Calculated properties

Cs2KMoBr4F2 (I4/mmm) was studied in HSEsol (remark: doubtful: the cell and its end members may not have kept one structure), where its formation energy referenced to the Fm-3m phases of Cs2KMoBr6 and Cs2KMoF6 equals 18.19 meV/atom.